When Cl substituting for S (Cl(S)) (next to 2 Mo and 1 V) in ZrMo2VS8 in Pmm2 (sublattice concentration 1/16) is calculated with r²SCAN+D3(BJ), the lattice constant a is 3.256 Å, the lattice constant b is 12.15 Å, the lattice constant c is 5.694 Å, the mean distance from the doped site to its 3 nearest neighbours is 2.479 Å and the change in volume per atom is 0.302 %.